{"formula": "CaZn2", "sg": "Imma", "xc": "r²SCAN", "ρ(300 K) [micro-ohm cm]": 21.2}
{"formula": "As2ScY", "sg": "P4/mmm", "xc": "PBEsol", "ρ(300 K) [micro-ohm cm]": 23.5}
{"formula": "ScNiPH", "sg": "P-6m2", "xc": "PBEsol", "ρ(300 K) [micro-ohm cm]": 25.9}
{"formula": "CaCu2NiZn2", "sg": "Amm2", "xc": "r²SCAN", "ρ(300 K) [micro-ohm cm]": 10.6}
{"formula": "Cu2GeMg2Si", "sg": "P4/nmm", "xc": "r²SCAN", "ρ(300 K) [micro-ohm cm]": 8.3}
{"formula": "AsH2NiSr", "sg": "P6_3/mmc", "xc": "r²SCAN", "ρ(300 K) [micro-ohm cm]": 17.1}
{"formula": "SrPd3Be2", "sg": "P6/mmm", "xc": "PBEsol", "ρ(300 K) [micro-ohm cm]": 9.0}
{"formula": "Mg6IrGe2H6", "sg": "I4/mmm", "xc": "r²SCAN", "ρ(300 K) [micro-ohm cm]": 33.5}
{"formula": "TiAl2", "sg": "I41/amd", "xc": "r²SCAN", "ρ(300 K) [micro-ohm cm]": 16.8}
{"formula": "tetragonal CuZr2", "xc": "r²SCAN", "ρ(300 K) [micro-ohm cm]": 34.4}
{"formula": "SbTa", "sg": "P-6m2", "xc": "r²SCAN", "ρ(300 K) [micro-ohm cm]": 29.7}
{"formula": "Sc3PbN", "sg": "Pm-3m", "xc": "r²SCAN", "ρ(300 K) [micro-ohm cm]": 37.3}